DFT results

LaY4 (I4/m) by PET-OMAD-S (machine-learned potential) -> Voigt–Reuss–Hill shear modulus 15.26 GPa, VRH-averaged elastic modulus E 39.75 GPa, C11 50.24 GPa, C12 22.97 GPa, C13 27.49 GPa, C33 45.98 GPa